Within HSE06 on r²SCAN geometries, an In atom (bonded to 6 O at 2.09 to 2.57 Å) in amorphous InGaZnO_x (In/Ga/Zn molar ratio 3/2/1) (defect-free, quenched sample 8) (remark: such values missed their lab check, which had only other elements; a learned potential made the glass) is found to have a ¹¹⁵In nuclear quadrupole coupling constant (C_Q) of -207 MHz.
Within DFT (r2SCAN), an In atom (bonded to 4 O at 2.04 to 2.09 Å) in amorphous oxide of In and Zn in the atomic ratio 2:1 (defect-free, quenched sample 7) (remark: such values missed their lab check, which had only other elements; a learned potential made the glass) is found to have a ¹¹⁵In nuclear quadrupole coupling constant (C_Q) of 117 MHz and an asymmetry parameter η of the electric field gradient tensor of 0.64.
An In atom (bonded to 6 O; 3.69 Å from the defect) at interstitial H (charge +1; as a hydroxyl; nearest metals In at 2.6 Å, Ga at 2.6 Å, In at 2.7 Å, In at 3.1 Å and In at 3.2 Å) in amorphous InGaZnO_x (In/Ga/Zn molar ratio 2/1/3) was studied in LAK on r²SCAN geometries (remark: such values missed their lab check, which had only other elements; a learned potential made the glass; includes a lasting rearrangement of the glass), where its ¹¹⁵In nuclear quadrupole coupling constant (C_Q) equals 130 MHz.
An In atom (bonded to 5 O; 3.82 Å from the defect) at interstitial H (charge +1; as a hydroxyl; nearest metals In at 2.6 Å, In at 2.7 Å, In at 2.8 Å, In at 2.9 Å and In at 3.1 Å) in amorphous oxide of In and Zn in the atomic ratio 5:1 was studied in LAK on r²SCAN geometries (remark: such values missed their lab check, which had only other elements; a learned potential made the glass), where its ¹¹⁵In nuclear quadrupole coupling constant (C_Q) equals -180 MHz.
An In atom (neighbours O at 2.04, 2.15, 2.25, 2.25 and 2.44 Å; H at 1.77 Å; nearest metal Ga at 3.29 Å; 1.77 Å from the defect) at interstitial H (charge -1; as H on metal; nearest metals In at 1.8 Å, Ga at 2.5 Å, Ga at 2.8 Å, Ga at 2.9 Å and Ga at 3.0 Å) in amorphous oxide of In and Ga in the atomic ratio 2:1 was studied in HSE06 on r²SCAN geometries (remark: such values missed their lab check, which had only other elements; a learned potential made the glass; usually not the lowest form at this charge; includes a lasting rearrangement of the glass), where its ¹¹⁵In nuclear quadrupole coupling constant (C_Q) equals -467 MHz and its asymmetry parameter η of the electric field gradient tensor equals 0.60.
Within DFT (r2SCAN), an In atom (bonded to 5 O; 3.54 Å from the defect) at an O vacancy holding one H (charge -1; as H on metal; the missing O was bonded to 1 In and 2 Ga; nearest metals Ga at 1.7 Å, In at 2.0 Å, Ga at 3.0 Å, Ga at 3.5 Å and Ga at 3.5 Å) in amorphous oxide of In and Ga in the atomic ratio 1:1 (remark: such values missed their lab check, which had only other elements; a learned potential made the glass; it may ionize in a larger cell; metals trap two of the electrons, and in HSE06 such forms are almost never as stable as charge +1; includes a lasting rearrangement of the glass) is found to have a ¹¹⁵In nuclear quadrupole coupling constant (C_Q) of -206 MHz and an asymmetry parameter η of the electric field gradient tensor of 0.65.
Within HSE06 on r²SCAN geometries, an In atom (bonded to 6 O; 3.76 Å from the defect) at an O vacancy (charge 0; the missing O was bonded to 1 Ga and 3 Zn; nearest metals Zn at 1.2 Å, Ga at 1.9 Å, Zn at 2.3 Å, Zn at 2.6 Å and Zn at 3.6 Å) in amorphous InGaZnO_x (In/Ga/Zn molar ratio 2/1/2) (remark: such values missed their lab check, which had only other elements; a learned potential made the glass) is found to have a ¹¹⁵In nuclear quadrupole coupling constant (C_Q) of 233 MHz.
An In atom (bonded to 6 O; to 5 O without the defect; 3.66 Å from the defect) at an O vacancy (charge +2; the missing O was bonded to 3 Ga; nearest metals Ga at 1.8 Å, Ga at 1.9 Å, Ga at 3.3 Å, Ga at 3.5 Å and Ga at 3.6 Å) in amorphous oxide of In and Ga in the atomic ratio 1:5 was studied in HSE06 on r²SCAN geometries (remark: such values missed their lab check, which had only other elements; a learned potential made the glass; includes a lasting rearrangement of the glass), where its ¹¹⁵In nuclear quadrupole coupling constant (C_Q) equals 169 MHz.
An In atom (bonded to 5 O and 1 H; to 6 O without the defect; 1.85 Å from the defect) at an O vacancy with one H 4.0 Å away (charge -1; as H on metal; the missing O was bonded to 2 In and 2 Zn; the metals nearest to the vacant site are Ga at 1.6 Å, In at 1.6 Å, Zn at 2.1 Å, Ga at 3.2 Å and Zn at 3.4 Å) in amorphous InGaZnO_x (In/Ga/Zn molar ratio 3/1/1) was studied in LAK on r²SCAN geometries (remark: such values missed their lab check, which had only other elements; a learned potential made the glass; it may ionize in a larger cell; metals trap two of the electrons, and in HSE06 such forms are almost never as stable as charge +1), where its ¹¹⁵In nuclear quadrupole coupling constant (C_Q) equals -133 MHz.
An In atom (bonded to 5 O; 3.11 Å from the defect) at interstitial H (charge +1; as a hydroxyl; nearest metals Zn at 2.3 Å, In at 2.6 Å, Ga at 2.8 Å, Zn at 2.9 Å and Ga at 2.9 Å) in amorphous InGaZnO_x (In/Ga/Zn molar ratio 1/3/2) was studied in LAK on r²SCAN geometries (remark: such values missed their lab check, which had only other elements; a learned potential made the glass; includes a lasting rearrangement of the glass; the sign means little, as η is near 1), where its ¹¹⁵In nuclear quadrupole coupling constant (C_Q) equals -242 MHz.
An In atom (bonded to 6 O at 2.02 to 2.43 Å) in amorphous oxide of In and Ga in the atomic ratio 1:2 (defect-free, quenched sample 3) was studied in HSE06 on r²SCAN geometries (remark: such values missed their lab check, which had only other elements; a learned potential made the glass), where its ¹¹⁵In nuclear quadrupole coupling constant (C_Q) equals -241 MHz.
Within LAK on r²SCAN geometries, an In atom (bonded to 6 O; 3.85 Å from the defect) at an O vacancy with one H 4.6 Å away (charge +1; as H on metal; the missing O was bonded to 1 In and 3 Zn; the metals nearest to the vacant site are Zn at 1.9 Å, Zn at 2.3 Å, In at 2.6 Å, Zn at 2.9 Å and Ga at 3.2 Å) in melt-quenched amorphous InGaZnO$_{4}$ (quench rate 270 K/ps) (remark: such values missed their lab check, which had only other elements; a learned potential made the glass; includes a lasting rearrangement of the glass) is found to have a ¹¹⁵In nuclear quadrupole coupling constant (C_Q) of 249 MHz.